According to r2SCAN-D4/SMD//B3LYP-D4, the oxidation of Si(SiH3)3-SiH3 (a cluster analogue of silicon) at its Si-Si linkage by H2O2 plus HCl in aqueous media (3 additional explicit water molecules, 1 M preassociated etchant, single-step oxidation) (remark: this method missed its lab check; the change with temperature is unreliable; another saddle is lower in this method) has a log10 of the Eyring rate per bond in s⁻¹ (80 °C, 1 mol/L of preassociated etchant) of -2.9.

At the PBE0-D3(BJ)/SMD//B3LYP-D4 level, the In(OH)2(H2O)-OGa(OH)2(H2O) cluster (model of an In-, Ga-, Zn- or Sn-based oxide such as IGZO or ITO) undergoing In-O bond cleavage by HF2⁻ in aqueous solution (1 M etchant, 3 more waters treated explicitly, bond from the metal to the incoming group forms first) (remark: this method missed its lab check; the metal has fewer neighbors than in many solids, so may react far more easily than its film; the metal may hold too few waters; ωB97M-V's barriers on metals are below measured ones; forms with a further bridge, which can be much lower, were left out) shows a log10 of the Eyring rate per bond in s⁻¹ (25 °C, 1 mol/L of etchant) of 6.0.

At the ωB97M-V/C-PCM//B3LYP-D4 level, the cleavage of the Si–Si bond in the Si cluster model Si(SiH3)F2-SiH3 by aqueous F⁻ (no additional explicit H2O molecules, 1 mol/L etchant, associative route) (remark: this method missed its lab check; the change with temperature is unreliable; rough, as its top isn't a saddle; with so few waters the barrier may be far off) shows a log10 of the Eyring rate per bond in s⁻¹ (80 °C, 1 mol/L of etchant) of 3.2.

According to PBE0-D3(BJ)/SMD//B3LYP-D4, the aqueous cleavage of the Si-Ge bond of SiH(GeH3)(OH)-GeH3 (a cluster model of SiGe) by acid hydrolysis with H3O⁺ (3 further explicit waters, etchant at 1 mol/L, direct path with no adduct) (remark: this method missed its lab check; the change with temperature is unreliable; probably too high, as the hydronium must stay beside the bond; ωB97M-V's barriers for Ge and SiGe are far above those from measured etch rates) has a log10 of the Eyring rate per bond in s⁻¹ (80 °C, 1 mol/L of etchant) of -9.0 and a log10 of the Eyring rate per bond in s⁻¹ (160 °C, 1 mol/L of etchant) of -7.0.

At the PBE0-D3(BJ)/SMD//B3LYP-D4 level, the aqueous cleavage of the Si-O bond of the silicon oxynitride cluster model Si(NH2)2(OH)-OSiH3 by HF2⁻ with NH4⁺ (3 more waters included explicitly, 1 mol dm⁻³ etchant with its components already associated, proceeds associatively) (remark: this method missed its lab check; the change with temperature is unreliable; probably overstates the barrier, as another protonated group would leave first) shows a log10 of the Eyring rate per bond in s⁻¹ (80 °C, 1 mol/L of preassociated etchant) of 0.7.

At the DLPNO-CCSD(T)/CBS//B3LYP-D4 plus ωB97M-V/SMD solvation level, aqueous OH⁻ etching of the Si–Si bond in Si(NH2)3-SiH3, a cluster model of Si-rich nitride (associative pathway, 3 additional explicit waters, etchant concentration 1 mol/L) (remark: this method missed its lab check; the change with temperature is unreliable) shows a log10 of the Eyring rate per bond in s⁻¹ (80 °C, 1 mol/L of etchant) of 1.8.

According to PBE0-D3(BJ)/SMD//B3LYP-D4, the aqueous cleavage of the Si-O bond of Si(OH)2-O in the ring Si(OH)2O(SiH2O) (a cluster model of strained SiO2) by HF2⁻ with NH4⁺ (3 more waters included explicitly, 1 mol dm⁻³ etchant with its components already associated, proceeds associatively) (remark: this method missed its lab check; the change with temperature is unreliable) has a log10 of the Eyring rate per bond in s⁻¹ (80 °C, 1 mol/L of preassociated etchant) of 7.3.

According to LC-ωPBE-D3(BJ)/SMD//B3LYP-D4, wet-etch acid hydrolysis of the Si-O bond of Si(CH2OH)(OH)2-OSiH3 by H3O⁺ in water (cluster model of a low-κ film or silane monolayer) (associative pathway, 3 additional explicit waters, etchant concentration 1 mol/L) (remark: this method missed its lab check; the change with temperature is unreliable; probably too high, as the hydronium must stay beside the bond) has a log10 of the Eyring rate per bond in s⁻¹ (80 °C, 1 mol/L of etchant) of -0.9 and a log10 of the Eyring rate per bond in s⁻¹ (160 °C, 1 mol/L of etchant) of -0.2.